indium tantalate (InTaO4) (space group I4_1/amd); DFT (PBEsol); density: 8.174 g/cm³; mean distance to the nearest neighbour: 2.004 Å; lattice constant a: 6.462 Å; lattice constant c: 7.001 Å; mean distance from the In site to its 4 nearest neighbours: 2.002 Å